r2SCAN+rVV10 gives the francium cadmium selenide Fr2CdSe2 (Ibam) a calculated band gap E_g of 2.06 eV. r2SCAN+U gives UMoO5 (C2/c) an effective valence band density of states (300 K) of 8.3e+19 cm^-3, a separation of the two highest valence bands in the VBM spin channel of 0.12 eV and a magnitude of the VBM offset between spin channels of 2.02 eV.